We ran r²SCAN+rVV10 on a 2-atom Ti cluster on Si(100)-(2×1):H with one H on each dimer atom (most stable structure found, including reactions with the surface) (remark: this method missed its lab check; an atom lies within the surface; includes the cost of raising sunken adatoms to the surface; it reacts with the surface, and a lower structure may well be missing) and found that its island binding energy per atom with respect to well-separated adatoms (> 0 if bound) is 0.62 eV. When Rh_4 cluster on low-cristobalite SiO2(101) with 4.9 single silanol groups per square nanometre (most stable structure located, not reacted with the substrate) is calculated with r²SCAN+rVV10 (remark: this method missed its lab check; may include a change of the surface itself; rests on an intact structure that is metastable against reacting with the surface), the island binding energy per atom with respect to well-separated adatoms (> 0 if bound) is 1.52 eV, the adatom detachment energy (one atom, final state an isolated adatom) is 2.44 eV, the E_f/atom, referenced to the bulk metal is 3.00 eV, the binding energy per atom relative to free atoms (positive = bound) is 2.79 eV and the fragmentation energy into adsorbed clusters of 2 and 2 atoms is 3.42 eV. When a cluster of 2 Cu atoms on TiN(111) where the next N layer is replaced in full by NH (most stable structure located, not reacted with the substrate) is calculated with RPBE (remark: the same calculation in r2SCAN+rVV10 missed its lab check; an idealized termination), the island binding energy per atom with respect to well-separated adatoms (> 0 if bound) is 0.35 eV, the adatom detachment energy (one atom, final state an isolated adatom) is 0.70 eV, the E_f/atom, referenced to the bulk metal is 1.66 eV and the binding energy per atom relative to free atoms (positive = bound) is 1.38 eV.